Calculated properties

Formula & Case & Theory & Remark & Bader charge of C with the core hole (hole charge included) [e] & Increase in the adsorbate's Bader electron population with the core hole (an overestimate of the charge transfer) \\
\hline
pristine copper (111) substrate & C atom (bonded to 3 H and Si; one of 2 alike) of intact adsorbed SiMe2(OMe)2, coverage 1.14 per nm² & r²SCAN on r²SCAN+rVV10 geometries & the hole is probably overscreened in this small cell & -1.45 & 0.40 \\